DFT results

1. lithium barium gallium fluoride (LiBaGaF6) (P-31c), [0001] axis strained by +1%, remaining dimensions unchanged: HSE06@PBE calculated lowest direct bandgap 8.359 eV